Simulation summary

| crystal | system | method | remark | result |
|---|---|---|---|---|
| non-crystalline Nb$_2$O$_5$ | reaction Nb-O + HBr → Nb-Br + H-O of one molecule with one Nb-O bond, for one representative 1.91 Å Nb–O bond, attacked Nb coordinated by 5 O, leaving O by 2 Nb, Nb–O–Nb angle 151° | PBE0-D3(BJ) on r²SCAN+rVV10 geometries | a learned potential made the glass; the molecule splits at another bond first; the attacked bond doesn't fully break | calculated zone-centre energy gap of the cell at the product geometry 4.84 eV |
| B/P co-doped amorphous silica (3 B and 2 P per 14 Si, Si$_{28}$B$_6$P$_4$O$_{75}$ supercell) | reaction P-O + CH3OH → P-OCH3 + H-O of one molecule with one P-O bond, attack on the P of one PO4 unit, at a 1.57 Å bond selected for a low-lying product, leaving O shared by 1 P and 1 Si at an angle of 151° | PBE0-D3(BJ) on r²SCAN+rVV10 geometries | the glass is a bond-switching model | calculated HOMO–LUMO gap at Γ of the initial molecule-free cell 7.81 eV; calculated band gap E$_g$ of the simulation cell (Γ point, pre-reactive complex) 6.48 eV; calculated zone-centre energy gap of the cell at the product geometry 7.88 eV |